DFT results

formula & space group & method & DOS within ~0.2 eV of E$_{F}$ [states/eV per atom] \\
\hline
InAgTeSe & P2/m & DFT (r2SCAN) & 0.079 \\